free-standing (001) slab of polar orthorhombic (Pca21) Hf$_{0.5}$Zr$_{0.5}$O$_2$ with 6 cation layers, polar axis c, Hf and Zr in alternate planes, 1×2 cell, with 1 × (O²⁻ added on the positive face and O²⁻ taken off on the negative face) per 53 Å² cell / r²SCAN+rVV10 (remark: not checked against measurements; it may have no barrier to the lower form; only metastable; the k-mesh can miss a band edge) / ionisation potential at the positive polar surface 7.42 eV / ionization energy (IE) at the face with negative polarization charge 8.06 eV / χ (P⁺ surface) 3.57 eV / electron affinity (negative polarization face) 4.20 eV / calculated band gap (counting any surface states) 3.86 eV
monoclinic InGaZnO$_4$ (space group P2/m), O$_\text{i}$–Ga$_\text{Zn}$ pair, Ga and Zn ordered in rows, charge 0, spin 1/2, about C1 symmetry, nucleus: Ga with 5 O at 1.82 to 2.25 Å, 4.21 Å from the atom with the most spin / HSE06 (remark: this charge is never the stable one; the isotropic part lacks core polarization) / A$_{iso}$(⁶⁹Ga) 19.1 MHz / b(⁶⁹Ga) (axial hf term, A∥ = a + 2b) 2.29 MHz
thermal ALD of CuAl2 on Al-terminated θ-CuAl2(001) from [CuI]3, then Al(CH3)3, then H2, doses: 10 Pa for 2 s then 100 Pa for 10 s then 100 Pa for 10 s, with 5 s purges / a mean-field microkinetic model on r²SCAN+rVV10//rev-vdW-DF2 (worse than guessing on published processes) (remark: this model missed its lab check; growth from the precursor alone may be false; saturation is unsure, as dense layers rebuild the surface; self-limited growth, off the film's composition, with solid C favoured; the amount may depend on the film's assumed reach) / net growth per cycle of aluminum at a deposition temperature of 300 °C 8.8 atoms/nm² / net growth per cycle of copper at a deposition temperature of 300 °C 16 atoms/nm²
Cl on O's site in amorphous In-Ga-Zn oxide (In:Ga:Zn = 1:1:2), mean over sites / HISS (remark: a learned potential made the glass; not checked against measurements; some of its traps are shallow in r2SCAN, and may ionise in a larger cell) / (1-/1+) thermodynamic transition level below the conduction band edge -0.59 eV
an isolated pair of neutral Be and Y atoms, lowest electronic state found, positive if the Y end is positive / scalar-relativistic r²SCAN / permanent dipole moment (PDM) at R = 0.1 Å 0.75 D / permanent dipole moment (PDM) at R = 0.125 Å 0.70 D / permanent dipole moment (PDM) at R = 0.15 Å 0.67 D / permanent dipole moment (PDM) at R = 0.2 Å 0.69 D / permanent dipole moment (PDM) at R = 0.25 Å 0.76 D / permanent dipole moment (PDM) at R = 0.3 Å 0.03 D
gaseous WCl5(OH2)⁻, triplet, anion of: aquapentachlorotungsten / ωB97X-D3(BJ) / highest chlorine atomic spin population (Hirshfeld) 0.12 / Hirshfeld spin population on the aqua ligand 0.02
*SiFI → *SiI + *F on the Co/Si-terminated CoSi(100) facet / RPBE//rev-vdW-DF2 (remark: not checked against measurements) / energy change of the surface reaction, each species adsorbed on its own 0.17 eV
diamond cubic Si, F$_\text{i}$–Va$_\text{Si}$ pair, charge 0, spin 1/2, about Cs symmetry, nucleus: Si with 3 Si at 2.32 to 2.33 Å, with the most spin / r²SCAN on HSE06 geometries (remark: the isotropic part lacks core polarization) / isotropic hyperfine constant a(²⁹Si) -314 MHz / ²⁹Si anisotropic hyperfine parameter b (with A∥ = a + 2b) -61.4 MHz
a-GaZnO (Ga:Zn = 1:2), Zn atom (bonded to 4 O; 3.94 Å from the defect) at interstitial H (charge +1; as a hydroxyl; nearest metals Zn at 2.3 Å, Zn at 2.4 Å, Ga at 2.5 Å, Zn at 2.5 Å and Zn at 2.6 Å) / r²SCAN (remark: not checked against measurements; a learned potential made the glass; without the cell's charged background, about 0.2 eV higher per unit of positive charge; with the core hole its sign may differ) / Zn 1s binding energy shift in the initial-state approximation, relative to the Zn mean in the pristine film -0.06 eV / Zn 1s binding energy shift in the initial-state approximation, relative to the same atom without the defect 0.12 eV
SiO$_2$(101) (α-cristobalite) with a surface hydroxyl density of 4.9 nm⁻² in the form of single silanols, etch step (*NH)3SiF + CH3F(g) → (*NH)2SiF2 + *NH(CH3) (CH3F breaking the Si-N back bond; NH in place of three of the site's O neighbours), 1.63 nm² cell / RPBE//r²SCAN+rVV10 (remark: not checked against measurements) / ΔE$_{ads}$ before reaction (negative if bound) -0.01 eV / reaction energy with the separated reactants as the zero of energy 0.38 eV
wurtzite GaN (space group P6$_3$mc), As$_\text{Ga}$, neutral, 1e20 defects/cm³ / HSE06 (partly with r²SCAN force constants) + T-matrix and Boltzmann transport (remark: the same calculation in r2SCAN missed its lab check) / average inverse phonon lifetime due to defects at 1 THz 0.13 ns⁻¹ / average inverse phonon lifetime due to defects at 1.5 THz 0.85 ns⁻¹ / average inverse phonon lifetime due to defects at 2 THz 3.9 ns⁻¹ / average inverse phonon lifetime due to defects at 3 THz 69 ns⁻¹ / average inverse phonon lifetime due to defects at 4 THz 72 ns⁻¹ / average inverse phonon lifetime due to defects at 6 THz 54 ns⁻¹
a-InZnO (In:Zn = 1:1), O atom (of those within 4 Å) whose 1s level changes most at an O vacancy (charge +2) / r²SCAN with a full core hole (remark: such values missed their lab check; a learned potential made the glass; some sites aren't minima in HSE06; some sites include a lasting rearrangement of the glass) / site-averaged O K-edge onset shift ΔE$_{onset}$ (16 sites, relative to the same atom in the defect-free cell) -0.22 eV / displacement of the oxygen K-edge absorption threshold energy from the same atom's defect-free value, minimum over 16 sites -0.78 eV / highest value over 16 sites of the oxygen K-edge X-ray absorption onset shift, referenced to the same atom without the defect 0.36 eV / SD (1σ) of the shift in O K-edge XANES onset energy over 16 sites 0.31 eV / E$_{onset}$(defect) − E$_{onset}$(defect-free) for the O K edge of the same atom, averaged over the 6 sites bound to 2 In and 2 Zn -0.24 eV / E$_{onset}$(defect) − E$_{onset}$(defect-free) for the O K edge of the same atom, averaged over the 4 sites bound to 3 In and 1 Zn -0.08 eV
the gas-phase dissociative electron attachment e⁻ + SiCl(NMe2)3 → SiCl(NMe2)2 + NMe2⁻ / ωB97M-V//ωB97X-D3(BJ) (remark: not checked against measurements) / 0 K thermochemical limit for the reaction 3.82 eV
an isolated pair of neutral Kr and Rh atoms, lowest electronic state found, head-on collision, by centre-of-mass energy / scalar-relativistic ωB97M-V (remark: not checked against measurements) / minimum internuclear distance at a collision energy of 1000 eV 0.652 Å / minimum internuclear distance at a collision energy of 3000 eV 0.4659 Å
the Ni vacancy on Al/Ni-terminated CsCl-type NiAl(211), ideal cut / PBEsol + transition-state theory with r²SCAN vibrations (remark: the same calculation in r2SCAN missed its lab check on pure metals' adatoms) / log10 D of the defect itself, not weighted by its concentration, in cm²/s at 300 °C along [01-1] -16.4 / log₁₀ δD (surface mass transport, cm³/s, 100 °C, along [01-1], stoichiometric) -34.3 / log₁₀ δD (surface mass transport, cm³/s, 300 °C, along [01-1], stoichiometric) -25.7 / log₁₀ δD (surface mass transport, cm³/s, 400 °C, along [01-1], stoichiometric) -23.3
amorphous indium gallium zinc oxide with an atomic ratio of In:Ga:Zn = 1:2:1, random atom, defect-free / r²SCAN ΔSCF (remark: not checked against measurements; a learned potential made the glass) / site-averaged Ga 2p CLS (8 sites, site BE minus mean Ga BE in the defect-free film) 0.09 eV / Ga 2p chemical shift with respect to the average Ga 2p binding energy in the defect-free film, lowest of 8 sites -0.07 eV / XPS binding-energy shift of Ga 2p from the gallium average in the defect-free film (highest value among 8 sites) 0.34 eV / site-to-site variation (1σ) in the Ga 2p core-level shift across 8 sites 0.16 eV / site-averaged In 3d CLS (8 sites, site BE minus mean In BE in the defect-free film) 0.05 eV / In 3d chemical shift with respect to the average In 3d binding energy in the defect-free film, lowest of 8 sites -0.56 eV
Hf-substituted anatase TiO$_2$ (1 Hf on Ti sites per 8 formula units), (101) film at +2% biaxial strain, space group P1, the ideal anatase cell's axes / r²SCAN+rVV10 (remark: not checked against measurements; the cell is polar, so this may be a frozen ferroelectric's response; includes local shifts around the defects) / P$_{ionic}$ from formal oxidation states 1.8 μC cm⁻²
TiN(111), with a full layer of O in the places of the next N, and H on one O in three, carrying the product of O-H* + RuCp2 → O-Ru(C5H5)* + CpH, reaction Ru(C5H5)* + H2 → RuH* + CpH, 0.93 nm² cell / RPBE//r²SCAN+rVV10 (remark: not checked against measurements; a higher saddle may lie on the way; an unconfirmed saddle; its electronic state is in doubt; the saddle covers only an earlier part of the step) / E$_{TS}$ − E$_{IS}$, with the adsorbed state as initial state (IS) 2.33 eV / apparent barrier (transition state vs. separated reactants) 2.34 eV
RuOF$_4$(ads) → RuOF$_3$(ads) + F(ads) on the Ru(0001) surface / rev-vdW-DF2 / d$_{TS}$(Ru-F), breaking bond 2.35 Å / transition-state imaginary-mode wavenumber with immobile slab atoms, sign dropped 92 cm^-1 / q$_{ads}$(TS), net Bader charge -1.64 e / change in forward activation energy on including zero-point energy -0.02 eV
otherwise H-covered 4H-SiC(0001), reaction H2(g) + Cl* → H* + HCl(g) (exchange with a surface group; the two bonds swap partners) at a surface Si atom, a neighbouring Si bears H, 0.98 nm² cell / transition-state theory on rev-vdW-DF2//r²SCAN+rVV10 (remark: not checked against measurements) / log10 of the number of barrier crossings per second per free site from the gas at 1 Torr, 1100 °C -5.0 / log10 of the number of barrier crossings per second per free site from the gas at 1 Torr, 1350 °C -3.5 / log10 of the number of barrier crossings per second per free site from the gas at 1 Torr, 1600 °C -2.4
trigonal Ta$_2$N (space group P-31m), migration of the oxygen interstitial, in the fastest direction, within the (001) plane, under 1 bar each of H2O and H2, as if the solution stayed dilute and no compound formed / PBEsol + harmonic transition-state theory on rescaled r²SCAN geometries and vibrations (remark: not checked against measurements) / log₁₀ of the permeability Φ (atoms m⁻¹ s⁻¹) at 100 °C -8.5 / log₁₀ of the permeability Φ (atoms m⁻¹ s⁻¹) at 400 °C 4.1 / log₁₀ of the permeability Φ (atoms m⁻¹ s⁻¹) at 800 °C 10.1
adsorbed SiH$_3$CH$_3$ on the Si termination of C49-TiSi$_2$(021) (indexed with a < c < b) / optB88-vdW//rev-vdW-DF2 (remark: the same calculation in rev-vdW-DF2 missed its lab check) / surface binding energy of the adsorbate, E$_b$ (negative if bound) -0.35 eV / reaction energy to form it from the gases CH$_4$, SiH$_4$ and H$_2$ -0.11 eV
cubic Y$_2$O$_3$, migration of the boron interstitial, path: the lowest for long-range travel, charge +3 / r²SCAN (remark: a rival form or path lies close; not checked against measurements) / migration barrier at a hydrostatic volumetric strain of -1.5% 2.201 eV / migration barrier at a hydrostatic volumetric strain of +1.5% 2.293 eV / migration energy at -2% biaxial strain in the (001) plane for the most favorable orientation 2.080 eV / migration energy at +2% biaxial strain in the (001) plane for the most favorable orientation 2.092 eV / minimum hopping barrier among orientations at ε = -1% under uniaxial stress σ ∥ [110] 2.187 eV / minimum hopping barrier among orientations at ε = +1% under uniaxial stress σ ∥ [110] 2.249 eV
ZrO$_2$:(Sc,Nb) in the polar Pca2₁ phase, on 6.25% and 6.25% of cation sites respectively, stress-free, one quasi-random Zr28Sc2Nb2O64 cell, single domain, axis 1 the long one and 3 along the polarization as counted from fluorite / LDA (remark: not checked against measurements) / C$_{11}$ 395 GPa / C$_{22}$ 389 GPa / C$_{33}$ 371 GPa / C$_{23}$ 131 GPa / C$_{13}$ 124 GPa / C$_{12}$ 161 GPa
aqueous cleavage of the Ga-O bond of Ga(OH)2(H2O)-OIn(OH)2(H2O) (a cluster model of an oxide of In, Ga, Zn or Sn, such as IGZO or ITO) by HF2⁻, 3 further explicit waters, etchant at 1 mol/L, a path on which the metal first binds the new group / ωB97M-V/SMD//B3LYP-D4 (remark: this method missed its lab check; the change with temperature is unreliable; rough, as its top isn't a saddle; the metal has fewer neighbors than in many solids, so may react far more easily than its film; the metal may hold too few waters; ωB97M-V's barriers on metals are below measured ones; forms with a further bridge, which can be much lower, were left out) / largest free energy barrier at 80 °C measured from the reactants or any preceding minimum 19.6 kJ/mol / common logarithm of the transition-state theory (TST) rate per bond per second in 1 molar etchant at 80 °C 10.0
an extra Ti atom in amorphous TiN, relaxed from the largest voids, mean over sites / RPBE on r²SCAN geometries (remark: not checked against measurements; a learned potential made the glass) / E$_{sol}$ (ref. bulk Ti) -0.75 eV
isolated neutral H–Nb diatomic system, lowest electronic state found, relative to the separate atoms / scalar-relativistic CCSD(T) (remark: not checked against measurements) / interatomic potential energy U(r) at r = 0.05 Å 7833.0 eV / interatomic potential energy U(r) at r = 0.07 Å 4904.7 eV / interatomic potential energy U(r) at r = 0.1 Å 2874.3 eV / interatomic potential energy U(r) at r = 0.125 Å 1996.7 eV / interatomic potential energy U(r) at r = 0.15 Å 1449.5 eV / interatomic potential energy U(r) at r = 0.2 Å 841.9 eV
Br2 adsorbed on bare Ge(100), with buckled dimers (p(2×2)), coverage 0.78 per nm², intact / HSE06-D3//r²SCAN+rVV10 (remark: the same calculation in r2SCAN+rVV10 missed its lab check; the gap nearly closes, so it's sensitive to the cell and method; at best metastable, as a reacted form is lower in r2SCAN+rVV10) / adsorption energy, negative when adsorption is favourable -0.91 eV
clean AlN(10-10), reaction Al(CH3)3(g) → Al(CH3)2* + CH3* (dissociative adsorption; Al(CH3)2 goes to the N atom and CH3 to the Al atom) at two bonded surface atoms (bare Al and bare N), 1.23 nm² cell / r²SCAN+rVV10 / ΔZPE‡ (transition state minus adsorbed state) -0.01 eV / ZPE(TS) − ZPE(separated reactants) 0.06 eV / zero-point energy correction to the adsorption energy before reaction 0.07 eV / zero-point energy correction to the reaction energy from the separated reactants to the product 0.09 eV
amorphous Al$_2$O$_3$ with 7.2 OH/nm², reaction C4H10O3P* + H* → C4H10 + HO3P* at a full inhibitor layer of butylphosphonic acid (bound by BuPO3H2 + OH* → PC4H10O3* + H2O; 5.4 per nm²), 1.11 nm² cell / transition-state theory on r²SCAN+rVV10 (remark: this method missed its lab check on layers' densities and losses; a higher saddle may lie on the way; one patch of a glass that a learned potential made; other bonds change too; the slab has a lower form; with estimated vibrations) / logarithmic forward prefactor log10(ν$_f$/s⁻¹) at 250 °C 13.0 / log10(k$_f$/s⁻¹) at 250 °C -19.1
O vacancy near the amorphous HfO$_2$/amorphous InGaZn$_4$O$_7$ interface, 2.7 Å into the amorphous InGaZn4O7 from interface 1, at a site bonded to 1 Ga + 3 Zn / HSE06 (remark: one site in one model; shallow levels aren't counted; includes a wider rearrangement of the stack; a lower structure may be missing) / only stable charge state within the gap of amorphous InGaZn$_4$O$_7$ 2 e
aqueous-phase H$_2$O$_2$ oxidation of the Si(OH)$_3$-SiH$_3$ cluster model of Si at its Si-Si bond, 2 further explicit waters, etchant at 1 mol/L, multistep oxidation / PBE0-D3(BJ)/SMD//B3LYP-D4 (remark: this method missed its lab check; in ωB97M-V/SMD it lies below a neighboring minimum, so is no barrier from that side) / free energy of activation from the separated reactants to the first transition state at 25 °C (Si–O bond formation with 2 hydrogen transfers) 72.9 kJ/mol / ΔG of TS2 vs. separated reactants (H transfer, 25 °C) 73.6 kJ/mol